First-principles data

According to r2SCAN, an O atom (bonded to 1 In, 1 Ga and 2 Zn at 1.86 to 2.23 Å) in amorphous InGaZnO4 (cooled at 3 K/ps) (defect-free, quenched sample 2) (remark: such values missed their lab check; a learned potential made the glass) has a NQCC C_Q for ¹⁷O of 3.20 MHz and an EFG asymmetry parameter η of 0.74.